Task: estimate the SevenNet-0 (machine-learned potential) result for BaPt2In (R-3m, rhombohedral).
Answer: lowest optical phonon frequency at Γ (imaginary shown as negative) 52.42 cm-1

Task: estimate the PET-OMat-S (machine-learned potential) result for WPt5 (Cmmm, orthorhombic).
Answer: lowest optical phonon frequency at Γ (imaginary shown as negative) 84.65 cm-1

Q: What does MACE-MPA-0+D3(BJ) (machine-learned potential) give for W2Mo3S6Se4 (Cm, monoclinic)?
A: The lowest optical phonon frequency at Γ (imaginary shown as negative) is 57.43 cm-1.

Task: estimate the SevenNet-0 (machine-learned potential) result for Sc4FeAl3 (P4/mmm, tetragonal).
Answer: lowest optical phonon frequency at Γ (imaginary shown as negative) 55.73 cm-1

Task: estimate the EAM (force field) result for Fe5Co2 (R-3m, rhombohedral).
Answer: lowest optical phonon frequency at Γ (imaginary shown as negative) 152.5 cm-1

Task: estimate the MACE-MPA-0 (machine-learned potential) result for Nb4AlSiC2 (P-6m2, hexagonal).
Answer: lowest optical phonon frequency at Γ (imaginary shown as negative) 82.09 cm-1

Q: What does PBEsol give for Zr2TiN2 (C2/m)?
A: The lowest optical phonon frequency at Γ (imaginary shown as negative) is 171.3 cm-1.

Task: estimate the PBEsol result for Mo2GaC (R3m, rhombohedral).
Answer: lowest optical phonon frequency at Γ (imaginary shown as negative) 117.8 cm-1

Task: estimate the PET-MAD-S 1.6 (machine-learned potential) result for Ti8ZnSb2 (C2/m, monoclinic).
Answer: lowest optical phonon frequency at Γ (imaginary shown as negative) 75.83 cm-1

Q: What does PET-OMat-S (machine-learned potential) give for La4Sc (I4/mmm, tetragonal)?
A: The lowest optical phonon frequency at Γ (imaginary shown as negative) is 47.82 cm-1.

Q: What does PBEsol give for Sr2Ag6Sn (P-3m1)?
A: The lowest optical phonon frequency at Γ (imaginary shown as negative) is 59.00 cm-1.

Q: What does PBEsol give for Sc3Ru2PdIn3 (P-62m, hexagonal)?
A: The lowest optical phonon frequency at Γ (imaginary shown as negative) is 64.85 cm-1.

Task: estimate the PET-OMat-S (machine-learned potential) result for RbVCl6 (C2/m, monoclinic) (remark: doubtful: it relaxed to a cell whose proportions differ from the given one's by over 8%).
Answer: lowest optical phonon frequency at Γ (imaginary shown as negative) 30.05 cm-1

Q: What does SevenNet-l3i5 (machine-learned potential) give for Sc6ZnBi2 (P-62m, hexagonal)?
A: The lowest optical phonon frequency at Γ (imaginary shown as negative) is 61.54 cm-1.

Q: What does PBEsol give for BaCu2P2 (I4/mmm, tetragonal)?
A: The lowest optical phonon frequency at Γ (imaginary shown as negative) is 79.56 cm-1.

Task: estimate the PET-OMat-S (machine-learned potential) result for Mg2AgInS4 (Cm).
Answer: lowest optical phonon frequency at Γ (imaginary shown as negative) 33.18 cm-1

Task: estimate the MEAM (force field) result for Pd3Ni4 (R3m, rhombohedral).
Answer: lowest optical phonon frequency at Γ (imaginary shown as negative) 50.52 cm-1

Q: What does PBEsol give for CuZn8 (I4/mmm, tetragonal)?
A: The lowest optical phonon frequency at Γ (imaginary shown as negative) is 95.25 cm-1.

Task: estimate the PBEsol result for Cu8GaAl2 (P-1, triclinic) (remark: doubtful: it relaxed to a cell whose proportions differ from the given one's by over 8%).
Answer: lowest optical phonon frequency at Γ (imaginary shown as negative) 104.6 cm-1

Q: What does MACE-MPA-0 (machine-learned potential) give for Ni3Ag3Sn2 (R-3m, rhombohedral)?
A: The lowest optical phonon frequency at Γ (imaginary shown as negative) is 46.09 cm-1.

Task: estimate the PBEsol result for Hf5TiN5 (C2/m, monoclinic).
Answer: lowest optical phonon frequency at Γ (imaginary shown as negative) 121.5 cm-1

Q: What does PET-OMAD-S (machine-learned potential) give for Sc6IrAg5 (Cmmm, orthorhombic)?
A: The lowest optical phonon frequency at Γ (imaginary shown as negative) is 48.00 cm-1.

Task: estimate the PBEsol result for Ni3AsS (Pmc21).
Answer: lowest optical phonon frequency at Γ (imaginary shown as negative) 49.73 cm-1

Task: estimate the PBEsol result for KLi2AcBi2 (P-3m1, trigonal).
Answer: lowest optical phonon frequency at Γ (imaginary shown as negative) 62.02 cm-1